Simulation summary

Boltzmann equation in r2SCAN+rVV10 predicts that orthorhombic antiperovskite Sr3SiO has a wave-like tunneling fraction of the lattice thermal conductivity at 300 K from the Boltzmann transport equation with r2SCAN of 11.89 %, a ratio of largest to smallest principal lattice thermal conductivity at 300 K from the phonon Boltzmann equation at the r²SCAN level of 1.05, a lowest directional κ_L at 300 K (r2SCAN, phonon BTE) of 2.72 W/m·K, an average relative linewidth ⟨Γ/ω⟩ at 300 K from the r2SCAN phonon Boltzmann equation of 2.68 % and an average lattice thermal conductivity at 300 K (r2SCAN+rVV10) of 2.79 W/m·K. Boltzmann equation in r2SCAN gives Sr4OF6 in P42/nmc a wave-like tunneling fraction of the lattice thermal conductivity at 300 K from the Boltzmann transport equation with r2SCAN of 8.08 %, a ratio of largest to smallest principal lattice thermal conductivity at 300 K from the phonon Boltzmann equation at the r²SCAN level of 1.07, a lowest directional κ_L at 300 K (r2SCAN, phonon BTE) of 4.93 W/m·K, an average relative linewidth ⟨Γ/ω⟩ at 300 K from the r2SCAN phonon Boltzmann equation of 2.44 % and an average κ_L (r2SCAN, 300 K) of 5.18 W/m·K.